crystal  symmetry  case  method  remark  on-site force constant of Mn (softest direction) [eV/Å²]  on-site force constant of Mn (intermediate direction) [eV/Å²]  on-site force constant of Mn (stiffest direction) [eV/Å²]
wurtzite ZnO  P63mc  Mn on Zn's site, charge +1, 4 unpaired electrons  PBEsol  from a small supercell, whose images affect the defect strongly; sensitive to a small gap between the defect's levels  8.9  13.9  17.3
rhombohedral ZnInGaO<sub>4</sub>  No. 160  indium-site manganese (Mn<sub>In</sub>), ordered configuration, +1 charge state, 3 unpaired spins  r2SCAN  -  19.2  23.7  23.7